Calculated properties

Crystal & Symmetry & Case & Method & Remark & Result \\
\hline
ordered Cs₁.₅Rb₀.₅Se & No. 72 & - & DFT-r2SCAN & - & atomic volume 48.4 Å3/atom \\
Au4Sc4TeSe7 & Pm & on the lattice of Au4In4TeSe7 & DFT-HSE06 & doubtful: a control may not isolate what it is meant to, or may not be quite as described & calculated band gap 1.84 eV \\